{"formula": "PtAu3Ga8", "sg": "Pm-3m", "xc": "DFT (r2SCAN)", "density ρ [g/cc]": 10.00, "energy above the convex hull of competing phases [meV/atom]": -6, "cohesive energy per atom [eV per atom]": 3.54, "electronic density of states at the Fermi level N(E_F) [per eV per atom]": 0.29}
{"formula": "dolomite-type SrSn(BO3)2", "sg": "R-3", "xc": "r2SCAN+rVV10", "density ρ [g/cc]": 4.56, "energy above the convex hull of competing phases [meV/atom]": -5, "cohesive energy per atom [eV per atom]": 6.19}
{"formula": "NaCuTe", "sg": "P4/nmm", "xc": "r2SCAN+rVV10", "density ρ [g/cc]": 5.37, "energy above the convex hull of competing phases [meV/atom]": 28, "cohesive energy per atom [eV per atom]": 3.15}
{"formula": "LiNb₈Rh₂₃", "sg": "P4/mmm", "xc": "DFT (r2SCAN)", "density ρ [g/cc]": 11.22, "energy above the convex hull of competing phases [meV/atom]": 34, "cohesive energy per atom [eV per atom]": 6.10, "electronic density of states at the Fermi level N(E_F) [per eV per atom]": 0.66}
{"formula": "EuMgPd", "sg": "Pnma", "xc": "r2SCAN+rVV10", "density ρ [g/cc]": 6.80, "energy above the convex hull of competing phases [meV/atom]": -28, "cohesive energy per atom [eV per atom]": 3.47, "electronic density of states at the Fermi level N(E_F) [per eV per atom]": 0.60}
{"formula": "BiMnVO₅", "sg": "P1̄", "xc": "r2SCAN+U", "density ρ [g/cc]": 5.80, "energy above the convex hull of competing phases [meV/atom]": -20}
{"formula": "BaPt6B4", "sg": "P-3m1", "xc": "DFT (r2SCAN)", "density ρ [g/cc]": 12.73, "energy above the convex hull of competing phases [meV/atom]": 4, "cohesive energy per atom [eV per atom]": 6.04, "electronic density of states at the Fermi level N(E_F) [per eV per atom]": 0.28}
{"formula": "Ru (ruthenium)", "xc": "DFT (r2SCAN)", "density ρ [g/cc]": 12.44, "cohesive energy per atom [eV per atom]": 6.30, "electronic density of states at the Fermi level N(E_F) [per eV per atom]": 0.773, "lab value": "density = 12.1 g/cm³ (hcp), cohesive energy = 650 kJ/mol (sublimation enthalpy)"}
{"formula": "SmFe₂B₆", "sg": "Immm", "xc": "DFT (r2SCAN)", "density ρ [g/cc]": 6.63, "energy above the convex hull of competing phases [meV/atom]": 47, "electronic density of states at the Fermi level N(E_F) [per eV per atom]": 0.26}
{"formula": "NbOBr₃ (niobium oxytribromide)", "sg": "P4̄2₁m", "xc": "r2SCAN+rVV10", "density ρ [g/cc]": 4.45, "energy above the convex hull of competing phases [meV/atom]": -14, "cohesive energy per atom [eV per atom]": 4.38}
{"formula": "LuTa44B90", "sg": "C2/m", "case": "no spin", "xc": "DFT (r2SCAN)", "density ρ [g/cc]": 12.26, "cohesive energy per atom [eV per atom]": 7.44, "electronic density of states at the Fermi level N(E_F) [per eV per atom]": 0.295}
{"formula": "Ba₂ZnTeO₆", "sg": "Fm3̄m", "xc": "DFT (r2SCAN)", "density ρ [g/cc]": 6.93, "energy above the convex hull of competing phases [meV/atom]": -41, "cohesive energy per atom [eV per atom]": 4.69}
{"formula": "K₄BaTa₆Si₄O₂₆", "sg": "Amm2", "xc": "DFT (r2SCAN)", "density ρ [g/cc]": 5.71, "energy above the convex hull of competing phases [meV/atom]": 5, "cohesive energy per atom [eV per atom]": 6.61}
{"formula": "Sb₂PSe₂", "sg": "C2/m", "xc": "r2SCAN+D4", "density ρ [g/cc]": 5.54, "energy above the convex hull of competing phases [meV/atom]": 28}
{"formula": "Nb₂V₂C₃", "sg": "C2/m", "xc": "DFT (r2SCAN)", "density ρ [g/cc]": 6.73, "energy above the convex hull of competing phases [meV/atom]": 3, "cohesive energy per atom [eV per atom]": 7.08, "electronic density of states at the Fermi level N(E_F) [per eV per atom]": 0.50}
{"formula": "BiSc₆Se₄", "sg": "Cmcm", "xc": "r2SCAN+rVV10", "density ρ [g/cc]": 5.59, "energy above the convex hull of competing phases [meV/atom]": 45, "cohesive energy per atom [eV per atom]": 5.01, "electronic density of states at the Fermi level N(E_F) [per eV per atom]": 0.69}
{"formula": "LaSn₅", "sg": "Pmma", "xc": "r2SCAN+rVV10", "density ρ [g/cc]": 7.12, "energy above the convex hull of competing phases [meV/atom]": 58, "cohesive energy per atom [eV per atom]": 3.94, "electronic density of states at the Fermi level N(E_F) [per eV per atom]": 0.41}
{"formula": "MnSi₁₅N₃₂", "sg": "R3̄", "xc": "DFT (r2SCAN)", "density ρ [g/cc]": 4.34, "energy above the convex hull of competing phases [meV/atom]": 377, "cohesive energy per atom [eV per atom]": 5.31}
{"formula": "ReB₂₆N₂₇", "sg": "Cm", "xc": "r2SCAN+rVV10", "density ρ [g/cc]": 2.93, "energy above the convex hull of competing phases [meV/atom]": 96, "cohesive energy per atom [eV per atom]": 6.85}
{"formula": "FeBe₁₂", "sg": "I4/mmm", "xc": "DFT (r2SCAN)", "density ρ [g/cc]": 2.58, "energy above the convex hull of competing phases [meV/atom]": 45, "cohesive energy per atom [eV per atom]": 3.87, "electronic density of states at the Fermi level N(E_F) [per eV per atom]": 0.20, "lab value": "density = 2.446 g/cm³ (X-ray density)"}
{"formula": "GeSi₃", "sg": "P4̄m2", "xc": "r2SCAN+rVV10", "density ρ [g/cc]": 3.16, "energy above the convex hull of competing phases [meV/atom]": 7, "cohesive energy per atom [eV per atom]": 4.62}
{"formula": "Li₂La₃Al₉", "sg": "Immm", "xc": "DFT (r2SCAN)", "density ρ [g/cc]": 3.75, "energy above the convex hull of competing phases [meV/atom]": 22, "cohesive energy per atom [eV per atom]": 3.78, "electronic density of states at the Fermi level N(E_F) [per eV per atom]": 0.34}
{"formula": "calcite-type gallium borate", "sg": "R3̄c", "xc": "DFT (r2SCAN)", "density ρ [g/cc]": 4.96, "energy above the convex hull of competing phases [meV/atom]": -29, "cohesive energy per atom [eV per atom]": 5.82}
{"formula": "Ra₃Al₅", "sg": "P6₃/mmc", "xc": "DFT (r2SCAN)", "density ρ [g/cc]": 5.25, "energy above the convex hull of competing phases [meV/atom]": -16, "cohesive energy per atom [eV per atom]": 2.98, "electronic density of states at the Fermi level N(E_F) [per eV per atom]": 0.42}
{"formula": "Ag16Hg7PdGe8O32", "sg": "P1", "xc": "DFT (r2SCAN)", "density ρ [g/cc]": 7.65, "energy above the convex hull of competing phases [meV/atom]": 72, "cohesive energy per atom [eV per atom]": 3.52}
{"formula": "AlI₃Cl₆", "sg": "C2/c", "xc": "DFT (r2SCAN)", "density ρ [g/cc]": 2.93, "energy above the convex hull of competing phases [meV/atom]": -9, "cohesive energy per atom [eV per atom]": 2.36}
{"formula": "InAlN₂", "sg": "P2₁", "xc": "DFT (r2SCAN)", "density ρ [g/cc]": 5.56, "energy above the convex hull of competing phases [meV/atom]": 22, "cohesive energy per atom [eV per atom]": 4.74}
{"formula": "RaAg₂GeS₄", "sg": "I4̄2m", "xc": "r2SCAN+rVV10", "density ρ [g/cc]": 5.57, "energy above the convex hull of competing phases [meV/atom]": -26, "cohesive energy per atom [eV per atom]": 3.95}
{"formula": "C15 ZrCo₂", "xc": "DFT (r2SCAN)", "density ρ [g/cc]": 8.29, "energy above the convex hull of competing phases [meV/atom]": 35, "cohesive energy per atom [eV per atom]": 5.24, "electronic density of states at the Fermi level N(E_F) [per eV per atom]": 0.62, "lab value": "density = 8.46 g/cm³"}
{"formula": "NaAg₈Al₄", "sg": "I4/mmm", "xc": "DFT (r2SCAN)", "density ρ [g/cc]": 7.21, "energy above the convex hull of competing phases [meV/atom]": -12, "cohesive energy per atom [eV per atom]": 3.04, "electronic density of states at the Fermi level N(E_F) [per eV per atom]": 0.22}
{"formula": "Co4Al3Ge", "sg": "R-3m", "xc": "DFT (r2SCAN)", "density ρ [g/cc]": 7.04, "energy above the convex hull of competing phases [meV/atom]": 20, "cohesive energy per atom [eV per atom]": 4.60, "electronic density of states at the Fermi level N(E_F) [per eV per atom]": 0.23}
{"formula": "ScTe₂S", "sg": "Cmcm", "xc": "r2SCAN+D4", "density ρ [g/cc]": 5.44, "energy above the convex hull of competing phases [meV/atom]": 271, "electronic density of states at the Fermi level N(E_F) [per eV per atom]": 0.16}